{"formula": "Li3PO4", "sg": "Pnma", "xc": "r2SCAN", "elastic constant (C11) [GPa]": 134, "elastic constant (C12) [GPa]": 65.2, "elastic constant (C13) [GPa]": 39.1, "elastic constant (C22) [GPa]": 131, "elastic constant (C23) [GPa]": 47.8, "elastic constant (C33) [GPa]": 124}
{"formula": "C16H18", "sg": "P21/c", "xc": "HSE06", "calculated least direct gap [eV]": 5.10, "calculated band gap with spin-orbit coupling [eV]": 5.10}
{"formula": "LaFeO4 (lanthanum iron oxide)", "sg": "I4_1/amd, #141", "xc": "r2SCAN+U", "electron mass (in the ab plane) [m_e]": 2.0, "electron mass (along c) [m_e]": 3.2}
{"formula": "Zr-Ti-Au compound ZrTi2Au6", "sg": "C2/m, #12", "xc": "r2SCAN", "electrons per atom (filled shells, Zr 4d)": 3.1, "band centre from the Fermi level (filled shells, Zr 4d) [eV]": -3.24, "electrons per atom (filled shells, Ti 3d)": 2.9, "band centre from the Fermi level (filled shells, Ti 3d) [eV]": -1.86, "electrons per atom (filled shells, Au 5d)": 9.6, "band centre from the Fermi level (filled shells, Au 5d) [eV]": -5.26}